Calculated properties

RPBE//rev-vdW-DF2 gives CCCCC(a) → CCCC(a) + C(a), IrAl(110), Al/Ir termination (remark: not checked against measurements) a ΔE of reaction with adsorbates at infinite separation of 0.66 eV.

transition-state theory on PBEsol gives a single Rh adatom at an Bi-substituted A-type step of Rh(111), with every second edge atom replaced by Bi (remark: the same calculation in r2SCAN+rVV10 missed its lab check on barriers; the adatom is metastable, as it's lower once it enters or rearranges the surface; the added element's arrangement is assumed) an adatom jump rate per path on the terrace at 25 °C of 1.3e+10 s⁻¹ and an adatom jump rate per path on the terrace at 100 °C of 3.5e+10 s⁻¹.